Simulation summary

## rock salt zirconium nitride
GGA-PBE results
density: 7.207 g/cm³
mean distance to the closest neighbouring atom: 2.297 Å
cell parameter a: 4.594 Å
average distance from the Zr site to its 6 nearest neighbors: 2.297 Å
experiment: density 7.09 g/cm³ (fcc), a = 4.585 Å (NaCl type, single crystal, neutron diffraction)

## Zn2PBr, sheet, -0.75% uniaxial strain along a shortest lattice vector
PBEsol+D3 results
remark: doubtful
electron affinity: 3.80 eV

## SiGe5N8 (Pm)
r²SCAN results
shortest Si nearest-neighbour distance: 1.734 Å
maximum first-shell bond length around silicon: 1.779 Å

## zinc blende aluminum arsenide (F$\bar{4}$3m), +0.8% biaxial strain parallel to (110)
r²SCAN results
density: 3.659 g/cm³
mean distance to the closest neighbouring atom: 2.463 Å
shortest Al nearest-neighbour distance: 2.463 Å
maximum first-shell bond length around aluminum: 2.472 Å
strain perpendicular to the (110) plane: -0.446 %
experiment: unstrained AlAs (F-43m): density 3.79 g/cm³ (298 K)

## Sn$_{8}$SiC (Imm2)
PET-OMAD-S (machine-learned potential) results
bulk modulus K: 53 GPa

## yttrium indium aluminum nitride (YInAlN$_{3}$) (I4mm), in the YInGaN$_{3}$ lattice
GGA-PBE results
calculated minimum direct energy gap: 0.669 eV

## Fe$_{3}$CoPt$_{3}$Ni$_{5}$ intermetallic (Pmm2)
SevenNet-l3i5 (machine-learned potential) results
mean atomic volume: 12.5 Å³/atom

## lead tin titanium oxide (Pb$_{2}$SnTiO$_{6}$) (P4/mmm), at 12 GPa
GLLB-SC results
calculated energy gap: 4.29 eV